r2SCAN meta-GGA predicts that B replacing Ge in HgGeSb2 (space group I-42d) (dopant: B, 12.5%) has a lattice constant a of 6.325 Å, a lattice constant c of 12.22 Å, a mean distance from the doped site to its 4 nearest neighbours of 2.336 Å and a change in volume per atom of -3.101 %.